Simulation summary

a-InGaZnO4 at a low density of 4.75 g/cm³, In atom (neighbours O at 2.00, 2.07, 2.08, 2.21 and 2.22 Å; nearest metal Ga at 2.96 Å; 4.88 Å from the defect) at an O vacancy (charge +1; the missing O was bonded to 2 In and 1 Ga; nearest metals Ga at 1.9 Å, In at 2.0 Å, In at 2.5 Å, Ga at 3.3 Å and In at 3.7 Å) / HSE06 on r²SCAN geometries (remark: a learned potential made the glass; this form is never the stable one in HSE06) / integrated s spin density within the atom's PAW sphere 0.002 electrons / l = 1 projected spin population in the atom's PAW augmentation sphere 0.002 electrons / local d spin magnetization in the PAW sphere 0.001 electrons